Simulation summary

formula  symmetry  system  functional  result
AlHf2Si2  Immm  biaxial ε_∥ = +0.8%, (010) plane  r2SCAN  cell parameter a 3.876 Å; b-axis length 5.517 Å; unit-cell parameter c 7.817 Å; mass per unit volume 8.744 g cm⁻³; mean nearest-neighbour (NN) spacing 2.557 Å; shortest bond length from Hf to its first coordination sphere 2.775 Å
Bi2SnZn  I-42d  -  r2SCAN+SOC  V/N 35 Å^3/atom